We ran GW (G0W0@r2SCAN) on ordered Ga₀.₆₂₅Al₀.₃₇₅N (space group No. 160) and found that its calculated widest gap near the Fermi level is 3.687 eV and its calculated gap between filled and empty levels is 3.687 eV.
We ran TM on a boron substitutional on phosphorus in PScSr (space group No. 129) (1/8 substitution) (remark: doubtful: it includes the strain energy of another functional's geometry) and found that its substitution energy is 3.15 eV.
When Ge₂Hf₃Ni₄Si₂ (space group No. 71) is calculated with PET-OMat-S (machine-learned potential), the energy of formation is -0.77 eV/atom.
We ran r2SCAN on the Nb₂Rh₃Zn(110) surface (space group No. 123) (d_slab = 8.1 Å) and found that its mean distance to the nearest neighbour is 2.632 Å, its distance between the film's outermost nuclei is 6.536 Å and its shortest distance between two atoms is 2.567 Å.
We ran PBEsol+SOC on the (110) surface of RuCoGaGe (space group F-43m) (4.2 Å film) and found that its work function is 4.86 eV.
We ran PBEsol on Pt2Pd (space group I4/mmm) and found that its lattice constant a is 2.762 Å and its lattice constant c is 11.68 Å.
When PtSi₂ (space group No. 58) is calculated with r2SCAN, the lattice constant a is 5.628 Å, the lattice constant b is 6.045 Å and the lattice constant c is 2.818 Å.
We ran HSE06 on a silicon substitutional on arsenic (next to 2 Hf, 4 Pd and 1 Ti) in As₄Hf₂Pd₄Ti (space group No. 6) (1/16 substitution) and found that its calculated gap between filled and empty levels is 0.000 eV.
When a neutral hafnium antisite on the vanadium site in ordered Hf₀.₅Zr₀.₅V₂ (space group No. 216) (24-atom supercell) is calculated with HSEsol, the density of states within about 0.4 eV of the Fermi level is 1.380 states/eV per atom.
We ran SCAN+rVV10 on an iron substitutional on ruthenium in Al₆Ru (space group No. 63) (1/4 substitution) and found that its density of states within about 0.4 eV of the Fermi level is 0.290 states/eV per atom.
We ran r2SCAN on Ir₃Ti₄ (space group No. 176) and found that its density of states within about 0.4 eV of the Fermi level is 0.598 states/eV per atom.
We ran PET-OMat-S (machine-learned potential) on CePtZn (space group No. 62) and found that its shear modulus (Hill average) is 24.47 GPa, its Young's modulus (Hill average) is 67.40 GPa, its Poisson's ratio (Hill average) is 0.377, its longitudinal speed of sound in a polycrystal is 3.381 km/s, its transverse speed of sound in a polycrystal is 1.502 km/s and its elastic Debye temperature is 184.6 K.
When a thin film exposing the (001) face of Hf₂IrPd (~9 Å thick, indexed on the ordered crystal's axes) is calculated with HISS, the work function is 4.16 eV.
We ran HSE06 on AsCa₆Cu₆P₃Sb₂ (space group No. 174) (remark: doubtful: it includes the strain energy of another functional's geometry) and found that its energy of mixing from Ca3Cu3As2Sb and Ca3Cu3P2Sb in the P-62m structure is 0.628 meV/atom.
We ran HSE12s on a two-dimensional (2D) nanosheet of BiGaSb₂Te₆ (space group No. 1) (1L nanosheet) and found that its calculated smallest direct gap is 1.357 eV.
When NiPdPt₂S₈ (space group No. 12) is calculated with HSE06+D3, the density is 5.884 g/cm³, the mean distance to the nearest neighbour is 2.299 Å, the lattice constant a is 11.76 Å, the lattice constant b is 6.920 Å, the lattice constant c is 6.841 Å and the β of the conventional cell is 124.6 °.